First-principles data

According to optB86b-vdW, SiSeS (P21/c) has a formation energy from the elements of -0.5 eV atom⁻¹.

At the r2SCAN level, orthorhombic PtPdB (P212121, No. 19) shows a formation energy from the elements of -0.3 eV atom⁻¹.

At the r2SCAN+rVV10 level, BiCu2SbS4 (Cm) shows a formation energy from the elements of -0.3 eV atom⁻¹.

According to r2SCAN+rVV10, monoclinic Ba3O14 (C2/m, No. 12) has a formation energy from the elements of -1.1 eV atom⁻¹.

According to r2SCAN, rhombohedral InSc2S (R-3m, No. 166) has a formation energy from the elements of -1.3 eV atom⁻¹.

According to r2SCAN, rhombohedral Zr3KP2S2 (R-3m, No. 166) has a formation energy from the elements of -1.7 eV atom⁻¹.

At the r2SCAN+U level, double perovskite NbCoSr2O6 (Fm-3m, No. 225) shows a formation energy from the elements of -2.8 eV atom⁻¹.

According to r2SCAN, orthorhombic TiBi2O5 (Cmc21, No. 36) has a formation energy from the elements of -2.1 eV atom⁻¹.

At the r2SCAN level, Co10GeB3 (Fm-3m) shows a formation energy from the elements of -0.1 eV atom⁻¹.

According to r2SCAN+rVV10, tetragonal Re3GeAs6 (I4/mmm, No. 139) has a formation energy from the elements of -0.1 eV atom⁻¹.

At the r2SCAN level, orthorhombic AlMn (Pmma, No. 51) shows a formation energy from the elements of -0.3 eV atom⁻¹. Experiment gives AlMn (phase not stated) a formation enthalpy of -43.4 kJ/mol.

According to r2SCAN, monoclinic Zn7Hg3Si10As20 (C2, No. 5) has a formation energy from the elements of -0.2 eV atom⁻¹.

According to r2SCAN, tetragonal Pd2Y3 (P4/mbm, No. 127) has a formation energy from the elements of -0.7 eV atom⁻¹.

According to r2SCAN, rhombohedral ThAcB4C2 (R-3m, No. 166) has a formation energy from the elements of -0.5 eV atom⁻¹.

At the r2SCAN+rVV10 level, monoclinic Pa3CsO2N4 (C2/c, No. 15) shows a formation energy from the elements of -2.4 eV atom⁻¹.

According to r2SCAN, monoclinic IrSnZnMgSbO8 (P21, No. 4) has a formation energy from the elements of -1.7 eV atom⁻¹.

According to r2SCAN, orthorhombic InGeSiAs (I212121, No. 24) has a formation energy from the elements of -0.1 eV atom⁻¹.

According to r2SCAN, cubic ZnNi4Ho (F-43m, No. 216) has a formation energy from the elements of -0.4 eV atom⁻¹.

At the rev-vdW-DF2 level, TeS2 (P-3m1) shows a formation energy from the elements of 0.0 eV atom⁻¹.

According to HSEsol, triclinic BeMg20Se21 (P1, No. 1) has a formation energy from the elements of -1.4 eV atom⁻¹.

At the r2SCAN level, cubic TaAg3S4 (P-43m, No. 215) shows a formation energy from the elements of -0.6 eV atom⁻¹.

According to r2SCAN, monoclinic RuLaCa2O6 (Pc, No. 7) has a formation energy from the elements of -2.7 eV atom⁻¹.

At the r2SCAN level, VRe5N3 (P63mc) shows a formation energy from the elements of -0.4 eV atom⁻¹.

At the r2SCAN+U level, triclinic Nb15HfNi8O48 (P1, No. 1) shows a formation energy from the elements of -2.6 eV atom⁻¹.